Q: What does r²SCAN ΔSCF on r²SCAN+rVV10 geometries give for a C atom (bonded to H and 2 C; one of 3 alike) of intact adsorbed pyridine on F-terminated amorphous SiO2 (4.1 F nm⁻²) (coverage 0.69 per nm²) (remark: its lab check passed, but had no case like this; one small patch, and a learned potential made the glass; the surface is metastable, as it has a lower form)?
A: The core-level C 1s binding energy (from the vacuum level of the adsorbate-free surface, calibrated to one measured line) is 291.64 eV.

Q: What does HSE06 ΔSCF on r²SCAN+rVV10 geometries give for a C atom (in CHO2; bonded to H and 2 O) of reacted HCOOH (split into CHO2 (on Hf) and H (on O)) on hydroxylated monoclinic HfO2(-111) surface (2.3 terminal OH/nm², 2.3 bridging OH/nm²) (coverage 0.76 per nm²) (remark: its lab check passed, but had no case like this; other products may be lower; less sure, as electrons probably drifted into a level that the hole pulls down)?
A: The core-level C 1s binding energy (from the vacuum level of the adsorbate-free surface, calibrated to one measured line) is 294.25 eV.

Task: estimate the RPBE ΔSCF on r²SCAN+rVV10 geometries result for a C atom (bonded to 2 H and 2 C; one of 4 alike) of intact adsorbed HexSH on Ru(0001), with a quarter layer of O in hcp hollows (2×2) (coverage 0.99 per nm²) (remark: its lab check passed, but had no case like this; the hole is probably overscreened in this small cell).
Answer: core-level C 1s binding energy (from the Fermi level, calibrated to one measured line) 284.87 eV